First-principles data

At the DFT (r2SCAN) level, HfTi3N2 (Amm2) shows an electric field gradient V_zz at Hf of 21.2 ×10²¹ V/m², an asymmetry parameter of the electric field gradient at Hf of 0.48, a Hf quadrupolar coupling constant C_Q (absolute value) of 1730 MHz and a highest pure quadrupole resonance frequency of hafnium of 362 MHz. At the r2SCAN+rVV10 level, C12H22Br2MgN10O6 (P-1) shows an electric field gradient V_zz at Mg of -0.52 ×10²¹ V/m², an asymmetry parameter of the electric field gradient at Mg of 0.65, a Mg quadrupolar coupling constant C_Q (absolute value) of 2.48 MHz, a highest pure quadrupole resonance frequency of magnesium of 0.695 MHz, an electric field gradient V_zz at Br of -5.02 ×10²¹ V/m² and an asymmetry parameter of the electric field gradient at Br of 0.71. At the DFT (r2SCAN) level, CaRhAs2 (Cmcm) shows an electric field gradient V_zz at Ca of 0.71 ×10²¹ V/m², an asymmetry parameter of the electric field gradient at Ca of 0.70, a Ca quadrupolar coupling constant C_Q (absolute value) of 0.698 MHz, a highest pure quadrupole resonance frequency of calcium of 0.142 MHz, an electric field gradient V_zz at Rh of -4.01 ×10²¹ V/m² and an asymmetry parameter of the electric field gradient at Rh of 0.01. At the r2SCAN+rVV10 level, MnSn3Se4 (Cmmm) shows an electric field gradient V_zz at Mn of 0.76 ×10²¹ V/m², an asymmetry parameter of the electric field gradient at Mn of 0.73, a Mn quadrupolar coupling constant C_Q (absolute value) of 6.08 MHz and a highest pure quadrupole resonance frequency of manganese of 1.68 MHz. At the DFT (r2SCAN) level, CrFeAs2 (Pnnm) shows an electric field gradient V_zz at As of 7.75 ×10²¹ V/m², an asymmetry parameter of the electric field gradient at As of 0.43, an As quadrupolar coupling constant C_Q (absolute value) of 58.3 MHz and a highest pure quadrupole resonance frequency of arsenic of 30.0 MHz. According to r2SCAN+rVV10, Ac3SbN2 (Cmcm) has an electric field gradient V_zz at Sb of 0.60 ×10²¹ V/m², an asymmetry parameter of the electric field gradient at Sb of 0.07, a Sb quadrupolar coupling constant C_Q (absolute value) of 7.88 MHz, a highest pure quadrupole resonance frequency of antimony of 2.36 MHz, an electric field gradient V_zz at N of -0.91 ×10²¹ V/m² and an asymmetry parameter of the electric field gradient at N of 0.29. At the DFT (r2SCAN) level, BaHfWN4 (P2_1/m) shows an electric field gradient V_zz at Ba of -22.9 ×10²¹ V/m², an asymmetry parameter of the electric field gradient at Ba of 0.02, a Ba quadrupolar coupling constant C_Q (absolute value) of 131 MHz, a highest pure quadrupole resonance frequency of barium of 65.3 MHz, an electric field gradient V_zz at Hf of -21.8 ×10²¹ V/m² and an asymmetry parameter of the electric field gradient at Hf of 0.09. According to DFT (r2SCAN), NbPt9In2 (P4/mmm) has an electric field gradient V_zz at Nb of 0.27 ×10²¹ V/m², an asymmetry parameter of the electric field gradient at Nb of 0.00, a Nb quadrupolar coupling constant C_Q (absolute value) of 2.08 MHz, a highest pure quadrupole resonance frequency of niobium of 0.347 MHz, an electric field gradient V_zz at In of 1.35 ×10²¹ V/m² and an asymmetry parameter of the electric field gradient at In of 0.00. At the DFT (r2SCAN) level, LaIrC2 (Amm2) shows an electric field gradient V_zz at La of -6.52 ×10²¹ V/m², an asymmetry parameter of the electric field gradient at La of 0.01, a La quadrupolar coupling constant C_Q (absolute value) of 32.5 MHz, a highest pure quadrupole resonance frequency of lanthanum of 6.96 MHz, an electric field gradient V_zz at C of -3.70 ×10²¹ V/m² and an asymmetry parameter of the electric field gradient at C of 0.70. According to DFT (r2SCAN), KAcSnO4 (I4mm) has an electric field gradient V_zz at Sn of -8.16 ×10²¹ V/m² and an asymmetry parameter of the electric field gradient at Sn of 0.00. At the DFT (r2SCAN) level, CaAlSi (I4_1md) shows an electric field gradient V_zz at Ca of 0.14 ×10²¹ V/m², an asymmetry parameter of the electric field gradient at Ca of 0.06, a Ca quadrupolar coupling constant C_Q (absolute value) of 0.141 MHz, a highest pure quadrupole resonance frequency of calcium of 0.030 MHz, an electric field gradient V_zz at Al of 1.15 ×10²¹ V/m² and an asymmetry parameter of the electric field gradient at Al of 0.22. At the DFT (r2SCAN) level, La2HfFe9 (R-3m) shows an electric field gradient V_zz at La of -17.9 ×10²¹ V/m², an asymmetry parameter of the electric field gradient at La of 0.00, a La quadrupolar coupling constant C_Q (absolute value) of 89.0 MHz, a highest pure quadrupole resonance frequency of lanthanum of 19.1 MHz, an electric field gradient V_zz at Hf of 20.7 ×10²¹ V/m² and an asymmetry parameter of the electric field gradient at Hf of 0.00. According to DFT (r2SCAN), Pd4CuAg3 (I4/mmm) has an electric field gradient V_zz at Pd of -1.63 ×10²¹ V/m², an asymmetry parameter of the electric field gradient at Pd of 0.57, a Pd quadrupolar coupling constant C_Q (absolute value) of 26.0 MHz, a highest pure quadrupole resonance frequency of palladium of 7.38 MHz, an electric field gradient V_zz at Cu of -1.08 ×10²¹ V/m² and an asymmetry parameter of the electric field gradient at Cu of 0.00. According to DFT (r2SCAN), SrAg2ZnF6 (P21/c) has an electric field gradient V_zz at Ag of -4.30 ×10²¹ V/m², an asymmetry parameter of the electric field gradient at Ag of 0.66, an electric field gradient V_zz at Sr of 3.25 ×10²¹ V/m², an asymmetry parameter of the electric field gradient at Sr of 0.27, a Sr quadrupolar coupling constant C_Q (absolute value) of 23.9 MHz and a highest pure quadrupole resonance frequency of strontium of 3.97 MHz. According to r2SCAN+rVV10, PbAm3I8 (P3m1) has an electric field gradient V_zz at Pb of 1.60 ×10²¹ V/m² and an asymmetry parameter of the electric field gradient at Pb of 0.00. At the DFT (r2SCAN) level, MgHf2Ga2 (P4/mbm) shows an electric field gradient V_zz at Mg of 0.41 ×10²¹ V/m², an asymmetry parameter of the electric field gradient at Mg of 0.00, a Mg quadrupolar coupling constant C_Q (absolute value) of 1.96 MHz, a highest pure quadrupole resonance frequency of magnesium of 0.588 MHz, an electric field gradient V_zz at Hf of 14.9 ×10²¹ V/m² and an asymmetry parameter of the electric field gradient at Hf of 0.67.